Crystal; Case; Functional; Remark; O 1s BE (vs. E_vac of the adsorbate-free surface, one-point calibration to experiment) [eV]; O 1s binding energy shift relative to the substrate peak [eV]
α-cristobalite SiO2(101) surface with 4.9 single silanol groups per nm²; "surface O atom (bonded to H and Si, and to Hf of the adsorbate; level with the adsorbate-free surface's top heavy atom) beside the adsorbed product of the step O-HfCl3* + iPrOH → O-HfCl2(OiPr)* + HCl (earlier: HfCl4 binds at O-H and loses Cl as HCl), areal coverage of 0.61 per square nanometer"; HSE06 ΔSCF on r2SCAN+rVV10 geometries; "its lab check passed, but had no case like this; the product may have lower forms"; 539.26; 1.30